DFT results

Within LDA, ZrSn2S4Se2 [#8] ([010] axis strained uniaxially by +0.8%) is found to have a computed electronic band gap of 0.48 eV.

Within r2SCAN, Ag3Au5Al6 [#38] (at a pressure of 7.5 GPa) is found to have a computed electronic band gap of 0.00 eV.

Within vdW-DF-cx, SrLa3Mg4 [#123] is found to have a computed electronic band gap of 0.00 eV.

Within HSE06, TiFe3Al2 [P4/mmm] is found to have a computed electronic band gap of 0.00 eV.